Task: estimate the GFN1-xTB (tight binding) result for MoS3 (No. 74) (+1% biaxial strain in the (001) plane).
Answer: volume 20 Å³/atom

Task: estimate the r2SCAN result for YTeBr (No. 129) (remark: doubtful: two programs disagree under PBEsol).
Answer: lattice thermal conductivity along the c axis at 300 K 1.400 W/(m K)

Task: estimate the PBEsol result for Lu2Pd2Ge (No. 71).
Answer: formation energy -0.9 eV/atom

Q: What does HSE06 give for Sc4SnC2Se (No. 187)?
A: The calculated band gap is 0.0 eV.

Q: What does PBEsol give for Pb6S5Te (No. 12) (remark: doubtful: the gap is so narrow that the bands may be inverted)?
A: The hole mass (harmonic mean over directions) is 0.108 m_e.

Q: What does PBEsol give for YGaAl2N4 (No. 25) (+1.2% uniaxial strain along [010])?
A: The static dielectric constant is 11.

Task: estimate the SG4 result for Cr3Si-type Nb3Rh.
Answer: density of states within about 0.4 eV of the Fermi level 0.892 states/eV per atom

Q: What does PBEsol give for MgCd2S3 (P-3m1) (+4.5% biaxial strain in the (0001) plane, other dimensions held)?
A: The static dielectric constant is 49.

Task: estimate the r2SCAN result for WTi2C3 (No. 38).
Answer: formation energy -0.2 eV/atom

Task: estimate the r2SCAN+D3(BJ) result for TiZrSnS2Se4 (No. 8).
Answer: volume 24 Å³/atom

Task: estimate the PBEsol result for Cu2Ag3 (No. 12).
Answer: elastic Debye temperature 226.9 K

Task: estimate the r2SCAN result for ScGaAlN3 (No. 156) (+0.5% uniaxial strain along [1-100]).
Answer: volume 10 Å³/atom